{"compound": "bilayer of GaSe-type GaInS2 (S-In-Ga-S from the bottom) on SnSe2 with its upper layer shifted 1/6 of the cell's long diagonal from AbC CaaC stacking", "system": "bottom-to-top lettering, capital letters mark anions, one common strained lattice for all layers, AbC AbbA registry at 1/3", "method": "r2SCAN+rVV10", "remark": "not checked against measurements", "energy relative to AbC AbbA stacking [meV per unit cell]": 45.36, "vdW gap d_vdW (atomic plane to atomic plane) [angstrom]": 3.514, "potential step ΔV (upper minus lower vacuum) [mV]": 334.9}